MgMoSeO$_6$ (P2$_1$2$_1$2)
functional: DD-r2SCANH with spin-orbit coupling
difference between the lowest direct and fundamental band gaps (E$_{dir}$ − E$_g$) in DD-r2SCANH: 0.05 eV

Hf$_2$TiNb$_3$O$_9$N$_3$ (P2$_1$)
functional: HSE
magnetic moment per atom: 0.00 Bohr magnetons per atom

ScAlO3 (Pbcn)
functional: r²SCAN
D$_{calc}$: 3.29 g/cc
signed distance to the hull of all other phases (positive above): 48 meV atom⁻¹
cohesive energy E$_c$: 6.76 eV per atom
expt.: ScAlO3 (perovskite, Pnma): density = 4.28 g/cm³

CuTiF6 (P2/c)
functional: r2SCAN+U+rVV10
D$_{calc}$: 3.88 g/cc
signed distance to the hull of all other phases (positive above): 22 meV atom⁻¹